DFT results

* orthorhombic Ni<sub>2</sub>Si in #62: r²SCAN formation energy -0.5 eV per atom [observed: formation enthalpy -33.6 kcal/mol (δ, orthorhombic)]
* hexagonal Ti<sub>3</sub>SiC<sub>2</sub> in #194: r2SCAN+rVV10 on rescaled r2SCAN geometries formation energy -1.0 eV per atom